{"formula": "GdGa2", "sg": "P6/mmm", "xc": "r2SCAN meta-GGA", "energy gain of the most stable spin configuration, collinear or otherwise, over ferromagnetic alignment [meV per magnetic atom]": 9}